Task: estimate the LAK + Landauer transport result for W at the (10$\bar{1}$1)[1$\bar{2}$10] symmetric tilt boundary in hexagonal close-packed Ru (taking the place of ruthenium atoms, 2.53 solute atoms per square nanometre) (remark: the same calculation in r2SCAN missed its lab check on pure metals' clean boundaries; may not be converged).
Answer: solute-induced increase in specific grain boundary resistance 0.083 fΩ m², RA 0.371 fΩ m², mean reflection coefficient for electrons 37.6 % and Landauer conductance per unit area 1.016 ×10¹⁵ S/m²

Q: What does LDA + Landauer transport give for Mn at the Σ7 (111) twist grain boundary in fcc Cu (taking the place of copper atoms, 0.86 solute atoms per square nanometre) (remark: the same calculation in r2SCAN missed its lab check on pure metals' clean boundaries; the solute changed the boundary's structure; the functionals differ widely on the added resistance; what a magnetic solute adds depends strongly on the functional; may not be converged)?
A: The solute-induced increase in specific grain boundary resistance is 0.027 fΩ m², the RA is 0.131 fΩ m², the mean reflection coefficient for electrons is 12.7 % and the Landauer conductance per unit area is 0.9742 ×10¹⁵ S/m².

Q: What does PBEsol + Landauer transport give for O interstitial at the asymmetric Σ27 (1 $\bar{4}$ 1)/($\bar{1}$1 $\bar{4}$ 5) grain boundary in bcc Mo (θ = 35.4°) (site no. 55 of 87 in order of increasing energy from a machine-learning potential, 0.79 solutes per nm²) (remark: the same calculation in r2SCAN missed its lab check on pure metals' clean boundaries; the solute changed the boundary's structure)?
A: The solute-induced increase in specific grain boundary resistance is 0.057 fΩ m², the RA is 0.965 fΩ m², the mean electron reflection probability for incidence from the (1 $\bar{4}$ 1) grain is 55.2 %, the mean electron reflection probability for incidence from the ($\bar{1}$1 $\bar{4}$ 5) grain is 54.6 % and the Landauer conductance per unit area is 0.5685 ×10¹⁵ S/m².

Task: estimate the LAK + Landauer transport result for interstitial B at the Σ7 (321)[-111] symmetric tilt grain boundary in CsCl-type NiAl (solute coverage 1.09 atoms/nm²) (remark: the same calculation in r2SCAN missed its lab check on pure metals' clean boundaries; may not be converged).
Answer: solute-induced increase in specific grain boundary resistance 0.053 fΩ m², RA 0.844 fΩ m², mean reflection coefficient for electrons 46.8 % and Landauer conductance per unit area 0.5548 ×10¹⁵ S/m²